Compound & Symmetry & System & Method & Remark & Result \\
\hline
NbHf$_{6}$C$_{4}$N$_{3}$ & R3m, No. 160 & - & PET-OMAD-S (machine-learned potential) & - & stiffness matrix element C44 191.9 GPa; Hill-averaged Poisson ratio 0.232; longitudinal acoustic velocity (polycrystalline average) 6.039 km/s; polycrystalline shear wave velocity 3.567 km/s; Θ$_{D}$ (elastic) 517.5 K \\
Al$_{6}$GaN$_{7}$ & R3m, No. 160 & under biaxial strain of -3% in the (0001) plane & PET-OMAD-S+D3(BJ) (machine-learned potential) & - & total energy per atom referenced to zero strain 29.41 meV per atom; mean biaxial stress (tension positive) -15.68 GPa \\
Al$_{3}$PAs$_{2}$ & P3m1, No. 156 & under biaxial strain of -1.2% in the (0001) plane & revPBE & - & theoretical smallest valence-to-conduction band gap at the same k-point 2.305 eV \\
AuNaTe & P6$_{3}$/mmc, No. 194 & uniaxial strain ∥ [0001]: +1% & DFT-r2SCAN & - & lowest zone-center optical phonon frequency (negative if imaginary) 20.20 1/cm \\
HfGeSi2O8 & P2 & - & LAK & - & conduction-band effective mass 0.52 m₀ \\
NaAgS & Pnma & at 2 GPa & DFT-PBE & - & atomic volume 18.9 Å^3/atom \\
In$_{3}$P$_{2}$As & P3m1, No. 156 & - & HSE06@PBE & - & theoretical smallest valence-to-conduction band gap at the same k-point 0.891 eV \\
bismuth oxyselenide & I4/mmm, No. 139 & under biaxial strain of +0.8% in the (001) plane & DFT-PBEsol & - & total energy per atom referenced to zero strain 1.312 meV per atom; mean biaxial stress (tension positive) 1.600 GPa \\
InSc$_{6}$YN$_{8}$ & Pmm2, No. 25 & under biaxial strain of -0.75% in the (001) plane & DFT-PBE & - & total energy per atom referenced to zero strain 1.953 meV per atom; mean biaxial stress (tension positive) -3.236 GPa \\
CuRu & Pm$\bar{3}$m, No. 221 & constrained to the NiCu lattice & DFT-PBE & - & density of states N(E) averaged over approximately E$_{F}$ ± 0.2 eV 0.945 states/eV per atom; mean magnitude of the group velocity on the Fermi surface 4.610 10⁵ m/s \\
Mo$_{2}$S$_{3}$Se & - & 2D form, uniaxially strained by -0.75% along a shortest lattice vector & DFT-PBEsol & doubtful & VBM depth below vacuum 5.57 eV \\
YInSb2N4 & Pmm2 & - & PW91 & doubtful: it includes the strain energy of another functional's geometry & formation energy from the elements 0.03 eV atom⁻¹ \\
SnNiLa$_{2}$O$_{6}$ & P2$_{1}$/c, No. 14 & spins antiparallel between neighbouring (001) planes & vdW-DF-C09 & - & maximum atom-resolved spin moment 1.521 Bohr magnetons \\
Co$_{6}$TaTi & P4/mmm, No. 123 & - & DFT (LDA) & - & total magnetic moment per atom 0.00 Bohr magnetons per atom \\
hexagonal boron nitride & - & - & rev-vdW-DF2 & - & lowest zone-center optical phonon frequency (negative if imaginary) 36.01 1/cm \\
LuScO$_{3}$ & P3m1, No. 156 & - & GW (G0W0@PBE) & doubtful & theoretical band gap 4.38 eV \\